First-principles data

ordered W₀.₂₅Mo₀.₇₅O₃ (space group Pm)
functional: PBE0
computed smallest direct gap: 4.325 eV

Zr₃GeO₈ (space group Immm), +2% strain along [010], no Poisson relaxation
functional: DFT-PBE
computed smallest direct gap: 2.031 eV

Bi2Te3, sheet
functional: DFT-PBE
computed smallest direct gap: 1.225 eV

TiSn₂SiO₈ (space group P3m1), at p = 1 GPa
functional: HSEsol
computed smallest direct gap: 4.909 eV

InScAl₄N₆ (space group Cm), lattice parameters set to InGaAl₄N₆ values
functional: DFT-PBEsol
computed smallest direct gap: 2.775 eV

RbInZr₂O₆ (space group I-42m), at p = 4 GPa
functional: AM05
computed smallest direct gap: 1.730 eV

spinel Mg₂SiO₄, -0.8% strain applied along the [110] axis
functional: mBJ
computed smallest direct gap: 7.073 eV
lab value: unstrained Mg2SiO4 (forsterite, Pnma): band gap 8.8 eV (298 K, approximate value)

YAlN₂ (space group C2/m)
functional: HSEsol
computed smallest direct gap: 2.930 eV